Calculated properties

ordered W0.25Mo0.75 (space group R-3m), neutral molybdenum on the tungsten site, supercell of 32 atoms, under tungsten-rich conditions; PET-OMAD-S (machine-learned potential); E_form: 0.01 eV
ordered Mg0.5Zn0.5O (space group P3m1), neutral zinc vacancy (site 2 of 3), supercell size: 36 atoms, reference: pure elements; PBEsol; E_form: 5.59 eV
GaN, neutral native gallium interstitial, +1% biaxial (0001) strain, 36-atom supercell, N-rich conditions; PBE+D3 (remark: doubtful: it includes the strain energy of another functional's geometry); E_form: 10.31 eV
W4SSe7 (space group P3m1), neutral W vacancy (site 2 of 4), 36-atom cell, from the pure elements; PBE+D3(BJ); E_form: 4.87 eV
CdHgS2 (space group R3m), neutral Cd vacancy, 28-atom cell, from the pure elements; SevenNet-0 (machine-learned potential); E_form: 3.11 eV
ordered Ga0.5Al0.5N (space group P3m1), neutral native gallium interstitial, supercell size: 32 atoms, reference: pure elements; PBEsol; E_form: 9.13 eV
Ga5AlAs6 (space group Pm), neutral arsenic vacancy (site 4 of 6), supercell size: 24 atoms, reference: pure elements; PBEsol (remark: doubtful); E_form: 2.93 eV
Nb2AlC MAX phase (space group P63/mmc), neutral carbon vacancy, supercell size: 32 atoms, reference: pure elements; PBE; E_form: 2.53 eV
wurtzite BeTe (space group P63mc), neutral Be vacancy, 48-atom cell, Be-rich; PBEsol; E_form: 2.12 eV
AuAg9In2 (space group P4/mmm), neutral silver vacancy (site 1 of 4), supercell size: 24 atoms, reference: pure elements; revPBE+D3(BJ) (remark: doubtful: it includes the strain energy of another functional's geometry); E_form: 1.33 eV
Na2SeO4 (space group Fddd), neutral Se interstitial, 28-atom cell, from the pure elements; MACE-MPA-0+D3(BJ) (machine-learned potential); E_form: 2.22 eV
Se (space group P3121), neutral H interstitial, 27-atom cell, from the pure elements; PET-OMat-S (machine-learned potential) (remark: doubtful: it relaxed to a cell whose proportions differ from the given one's by over 8%); E_form: 0.84 eV
Si3CGe2 (space group P3m1), neutral germanium vacancy (site 2 of 2), supercell size: 24 atoms, reference: pure elements; RPBE (remark: doubtful: it includes the strain energy of another functional's geometry); E_form: 0.83 eV
K3B2Ta2NbO12 (space group Amm2), neutral native boron interstitial, supercell size: 40 atoms, reference: pure elements; SCAN (remark: doubtful: it includes the strain energy of another functional's geometry); E_form: 3.16 eV
ordered Ga0.5Al0.5P0.5Sb0.5 (space group R3m), neutral aluminum on the phosphorus site, supercell size: 28 atoms, reference: pure elements; MS2 (remark: doubtful: it includes the strain energy of another functional's geometry); E_form: 2.26 eV
ordered K2NaAlAs1.5P0.5 (space group P1), neutral arsenic on the aluminum site, supercell size: 24 atoms, reference: pure elements; PBE; E_form: 1.74 eV
NbWS4 (space group P-6m2), neutral W-on-Nb antisite, 24-atom cell, from the pure elements; PBE+D3(BJ); E_form: 0.54 eV
Ge5SiN8 (space group Pm), neutral Ge vacancy (site 3 of 5), 28-atom cell, from the pure elements; PBEsol; E_form: 9.36 eV
AgSn2 (space group Fm-3m), neutral Ag vacancy, 24-atom cell, Ag-rich; PBE; E_form: 0.32 eV
ordered In0.2Ga0.8As (space group Cm), neutral arsenic vacancy (site 2 of 5), supercell size: 30 atoms, reference: pure elements; PBE+rVV10L (remark: doubtful: it includes the strain energy of another functional's geometry); E_form: 3.06 eV
ordered Ba0.5Sr0.5TiO3 (space group R3m), neutral titanium vacancy (site 2 of 2), supercell size: 30 atoms, reference: pure elements; MACE-MPA-0+D3(BJ) (machine-learned potential); E_form: 12.73 eV
Au (space group Fm-3m), neutral Au vacancy, 27-atom cell, from the pure elements; EAM (force field); E_form: 1.06 eV; vs experiment: Au (Fm-3m): vacancy formation energy 0.98 eV (single vacancy; centre of several quenching determinations)
ordered Mg0.2Cd0.6Hg0.2Te (space group Imm2), neutral cadmium vacancy (site 2 of 3), supercell size: 30 atoms, reference: pure elements; r²SCAN+D3(BJ)-ATM (remark: doubtful: it includes the strain energy of another functional's geometry); E_form: 3.34 eV
alpha-MgCl2 (space group R-3m), neutral Li interstitial, 36-atom cell, Mg-rich; PBE+D3(BJ); E_form: 1.48 eV